Computed values

According to r2SCAN+rVV10, Cd₂Sc₂O (Fd3̄m) has a highest nuclear quadrupole resonance frequency of ⁴⁵Sc of 12.86 MHz.

At the r2SCAN+U level, CuPbTlGeO₄ (P2₁/c) shows a mass density of 6.91 g/cc and an energy above the convex hull of competing phases of 47 meV/atom.

According to Boltzmann equation in PET-MAD, on a structure that the potential relaxed and DFT didn't, with Cd's mass set to 200.6, Cs2MgCd2Te4 (Ibam) (temperature: 300, mass of: Cd, mass: 200.6) has an average lattice thermal conductivity at 300 K from the Boltzmann transport equation (machine-learned potential, mass of one element changed) of 0.41 W/(m·K), a κ_L along the highest-κ_L direction with one element's mass modified (BTE, MLIP, 300 K) of 0.46 W/(m·K), a smallest eigenvalue of κ_lat (MLIP, phonon BTE, T = 300 K, one element's mass altered) of 0.33 W/(m·K), a MLIP-BTE phonon thermal conductivity anisotropy factor (highest/lowest direction) at 300 K with one element's atomic mass modified of 1.38, a mean lattice thermal conductivity κ_l at 300 K from Boltzmann transport using an ML potential, with all elements monoisotopic and one assigned a different mass of 0.42 W/(m·K) and a mean relative phonon linewidth at 300 K (BTE, machine-learning potential, one element's mass changed) of 4.42 %.

At the Boltzmann equation in PET-MAD, on a structure that the potential relaxed and DFT didn't level, Be₂LaSbO₆ (R3̄) (temperature: 300, grain: 20) shows an average lattice thermal conductivity at 300 K for a grain size of 20 nm (BTE, machine-learning potential) of 3.12 W/(m·K).

At the r2SCAN+rVV10 level, In₂CaSe₃ (P3̄m1) shows a volume of 25.4 Å^3/atom.

According to phonons alone in r2SCAN, at 300 K, NbTiScB₆ (P6mm) has a r2SCAN electron mean free path at 300 K of 24.5 nm.

According to r2SCAN meta-GGA, Ti₃ScB₆ (Amm2) (spin-orbit: if heavy) has a ρ_ph(300 K) along the best-conducting direction (r2SCAN, SOC-corrected where applicable) of 11.64 uOhm cm, a ratio of worst-direction to best-direction resistivity in r2SCAN, after any SOC correction of 2.92, a r2SCAN Ziman electron-phonon resistivity at 77 K, SOC-corrected where applicable of 0.65 uOhm cm, a temperature coefficient of the phonon-limited resistivity at 300 K of 0.504 % per K, a Drude momentum relaxation time of electrons at 300 K in r2SCAN, with any spin-orbit coupling correction included of 17.8 fs and a plasma energy ħω_p calculated with r2SCAN, including any SOC shift of 3.90 eV.

At the r2SCAN meta-GGA level, Na₄TeBr₂ (Cmmm) shows a B_0 of 10 GPa.